Computed values

rev-vdW-DF2 run on conversion of one adsorbed N2H4 to 2 adsorbed NH2 species on the molybdenum (110) surface precovered by NH at an areal density of 12.5 per nm², 1.12 nm² cell (remark: not checked against measurements) finished: reaction energy (each species adsorbed separately) = -2.40 eV
CCSD(T)//ωB97X-D3(BJ) run on reaction AsO(OH)(g) → AsO(g) + OH(g) (remark: not checked against measurements) finished: bond dissociation energy at 0 K = 3.94 eV
HSE06 on r2SCAN geometries run on non-crystalline InGaZnO4 formed by cooling at 270 kelvin per picosecond, O atom (neighbours Ga at 2.06 Å (which has 5 O), Zn at 2.12 Å (4 O), In at 2.22 Å (5 O), In at 2.41 Å (4 O), In at 2.55 Å (5 O); 5.05 Å from the defect) at an O vacancy holding one H (charge 0; as H on metal; the missing O was bonded to 1 In, 1 Ga and 1 Zn; nearest metals Zn at 1.4 Å, Ga at 2.0 Å, In at 3.0 Å, In at 3.2 Å and Ga at 3.3 Å) (remark: a learned potential made the glass; it may ionize in a larger cell; this form is never the stable one in HSE06) finished: net s spin on the atom (in its PAW sphere) = 0.011 electrons, net p spin on the atom (in its PAW sphere) = 0.084 electrons
ωB97M-V//ωB97X-D3(BJ) run on dipolar dissociation (DD) channel e⁻ + MoO(NH2) → O⁻ + [Mo(NH2)]⁺ + e⁻ (gas phase) (remark: not checked against measurements) finished: thermochemical threshold energy at 0 K = 11.70 eV
r2SCAN with HSE06 band edges run on c-Si, Ti at a substitutional site (Ti(Si)), with the pure elements as reservoirs (remark: not checked against measurements) finished: formation energy with Fermi level in mid gap = 2.11 eV, most stable charge with Fermi level in mid gap = 0.00 e
PBEsol ΔSCF on r2SCAN+rVV10 geometries run on amorphous SiO2 with 4.1 OH per nm², C atom (bonded to 3 H and N; one of 8 alike) of intact adsorbed Zr(NMe2)4, coverage 0.69 per nm² (remark: not checked against measurements; one small patch, and a learned potential made the glass; the surface is metastable, as it has a lower form; at best metastable, as a reacted form is lower) finished: core-level C 1s binding-energy shift (relative to C bonded to 3 H and N in gaseous Zr(NMe2)4) = -0.31 eV
r2SCAN+rVV10 run on single Mo adatom on free-standing pristine monolayer h-BN under 2% biaxial tensile strain, where it lands finished: Bader charge of Mo = 0.07 e, Hirshfeld moment of Mo = 5.68 μB, net spin moment = 6 μB, shortest Mo-N distance = 2.96 Å, shortest Mo-B distance = 3.28 Å
LAK on r2SCAN geometries run on amorphous phase of In-Ga-Zn-O with 5:1:6 cation stoichiometry, Ga atom (with a share of the trapped electrons; neighbours O at 1.92, 1.93 and 1.94 Å; nearest metal Zn at 2.46 Å; 1.74 Å from the defect) at an O vacancy (charge 0; the missing O was bonded to 1 In, 1 Ga and 1 Zn; nearest metals Zn at 1.5 Å, Ga at 1.7 Å, In at 2.7 Å, Zn at 3.2 Å and Zn at 3.4 Å) (remark: such values missed their lab check; a learned potential made the glass; it may ionize in a larger cell) finished: quadrupole coupling C_Q of ⁷¹Ga = -17.2 MHz, field-gradient asymmetry η = 0.75
r2SCAN+rVV10 run on monoclinic (P21/c) Hf0.5Zr0.5O2 with Y on 12.5% of the cation sites, Ce on 6.25% of the cation sites and compensating vacancies on 3.12% of the O sites, stress-free, one quasi-random Hf13Zr13Y4Ce2O62 cell (remark: the monoclinic phase is strongly distorted) finished: shortest edge of the pseudocubic cell = 5.194 Å, middle edge of the pseudocubic cell = 5.199 Å, longest edge of the pseudocubic cell = 5.344 Å
ωB97M-V//ωB97X-D3(BJ) run on the gas-phase dissociation Co(CO)(NO)(N2)⁺ → Co(CO)(N2) + NO⁺ (remark: not checked against measurements; the double hybrid and the other functionals disagree; spin-contaminated) finished: dissociation energy at 0 K = 3.77 eV
HSE06-D3//r2SCAN+rVV10 run on 2,4-dimethyl-1,3-pentadiene adsorbed on hydroxylated α-Al2O3(0001), with 15.3 bridging OH per nm², coverage 0.73 per nm², intact (remark: not checked against measurements) finished: adsorption energy (negative if bound) = -0.83 eV
r2SCAN+rVV10 run on β-phase Si3N4 (0001) surface with areal densities of 6.0 NH2/nm² and 6.0 NH/nm², gain peak (mostly the bend of NH bonded to two Si) in the infrared difference spectrum (after less before, reacting groups only, field normal to the surface, 20 cm-1 line width) of the step N-H* + SiMe2(NMe2)2 → N-SiMe2(NMe2)* + HNMe2, 1.5 nm² cell (remark: such values missed their lab check in r2SCAN+rVV10; the product may have lower forms) finished: harmonic wavenumber = 1258 cm-1